Calculated properties

Q: What does harmonic transition-state theory on RPBE//rev-vdW-DF2 give for the reaction dmbd* + O* → CH3C(CH)C(CH2)CH3* + OH* on Ru(0001) (dmbd: 2,3-dimethylbutadiene)?
A: The log10 of the forward rate constant in s⁻¹ (200 °C, per site at unit coverages) is 0.2, the log10 of the forward rate constant in s⁻¹ (300 °C, per site at unit coverages) is 2.6, the log10 of the forward rate constant in s⁻¹ (400 °C, per site at unit coverages) is 4.2 and the log10 of the backward rate constant in s⁻¹ (300 °C, per site at unit coverages) is 4.3.

Task: estimate the harmonic transition-state theory on rev-vdW-DF2 result for CHCCH* + O* → CHCC* + OH* on Mo(111) (remark: this method missed its lab check on barriers).
Answer: log10 of the forward rate constant in s⁻¹ (200 °C, per site at unit coverages) 1.0, log10 of the forward rate constant in s⁻¹ (300 °C, per site at unit coverages) 3.2, log10 of the forward rate constant in s⁻¹ (400 °C, per site at unit coverages) 4.7 and log10 of the backward rate constant in s⁻¹ (300 °C, per site at unit coverages) 5.5